When ZrHfNiSi3 (#38) (at the lattice parameters of ZrTiNiSi3) is calculated with HSE06, the near-Fermi-level density of states (DOS, window half-width ≈ 0.2 eV) is 0.450 states/eV per atom.
We ran r²SCAN on Mg2HgZnTe4 (#25) (+0.8% (100) biaxial strain) (remark: without LO-TO splitting) and found that its highest-frequency Γ mode without LO–TO splitting is 259 1/cm.
When HfZrTi2N4 (#65) is calculated with r²SCAN, the lattice parameter along the a axis is 6.258 Å, the b-axis lattice constant is 8.826 Å, the lattice constant c is 3.128 Å, the volumetric mass density is 8.101 g/cm^3 and the mean NN distance is 2.198 Å.
We ran HSE06 on RbIn4I5 (#87) and found that its computed minimum direct energy gap is 2.339 eV.
When Ni8Sn (#139) is calculated with r2SCAN+rVV10, the enthalpy of formation is -0.02 eV per atom.
When Zn2SnSiBiAs3 (P1) is calculated with SevenNet-l3i5 (machine-learned potential), the mean atomic volume is 26.5 Å³ per atom.
We ran HSE06 on L12 CrPt3 (Pm-3m) (+0.75% biaxial strain in the (001) plane) (remark: without LO-TO splitting) and found that its highest-frequency Γ mode without LO–TO splitting is 198 1/cm.
When Sr2IrCuN2 (Pmmm) (on the lattice of Ca2IrCuN2) is calculated with HSE06, the near-Fermi-level density of states (DOS, window half-width ≈ 0.2 eV) is 0.111 states/eV per atom.